Simulation summary

Task: estimate the r²SCAN result for the Ba2Si3O8(100) surface (P21/c) (12.4 Å thin film).
Answer: computed E_g^dir 4.584 eV